With r2SCAN+rVV10, we obtain for Zn3BeTe4 (R3m, No. 160) a K0 of 54 GPa.

Calculations on Ca3GeTe4 (R3m, No. 160) with r2SCAN+rVV10 yield a K0 of 37 GPa.

With r2SCAN+rVV10, we obtain for CsSr5N10 (P4/nmm) a mass density of 4.05 g cm⁻³, an energy relative to competing phases of 34 meV per atom, a cohesive energy per atom of 4.30 eV per atom and a total DOS at the Fermi energy of 0.21 per eV per atom.

With HSE06 with spin-orbit coupling where it matters, averaged at 300 K, over all directions, we obtain for MgHg2Se2S (Cmc21, No. 36) a HSE06 mean hole effective mass mh* of 0.91 m₀.

Calculations on the (111) surface of Hg3ZnF4 (P21/c) with r2SCAN+rVV10 yield an ionization potential (semilocal DFT) of 6.48 eV and an electron affinity (semilocal DFT) of 4.52 eV.

With r2SCAN, we obtain for ordered Cd0.5Zn0.5O (P3m1, No. 156) a magnetic moment of 0.00 μ_B/atom.

Calculations on Na2Lu4Si8PN17 (Cm, No. 8) with r2SCAN yield an electronic part of the relative permittivity at the r²SCAN level of 4.42.

Calculations on CoPd2 (I4/mmm, No. 139) with r2SCAN yield a maximum local magnetic moment of 2.25 μB, a magnetization of 0.77 T, a magnitude of the spin polarization at the Fermi level of 61 % and an E(lowest non-FM order) − E(FM) of 51 meV per magnetic atom.

Calculations on the (101) surface of Li3B4N4 (Immm) with r2SCAN+rVV10 yield a surface energy γ of 0.69 J/m².

Calculations on Ca4GeSi3 (Pmm2) with r2SCAN yield an E_f of -0.64 eV per atom.

Calculations on the Lu2OsAl3 (20-25) surface (R-3m, No. 166) with r2SCAN yield a WF of 3.69 eV.

With r2SCAN, we obtain for the (001) surface of RbSc2OTe2 (P4/mmm) a WF of 0.98 eV.